Simulation summary

According to r²SCAN+rVV10, YPdAl4Ge2 (space group R-3m) has a work of adhesion to Cu(001) (r2SCAN+rVV10) of 2.25 J m⁻², an interface energy with Cu(001) (r2SCAN+rVV10) of 0.92 J m⁻² and an adhesion-to-cohesion ratio for contact with copper (001) at the r²SCAN-rVV10 level of 0.551.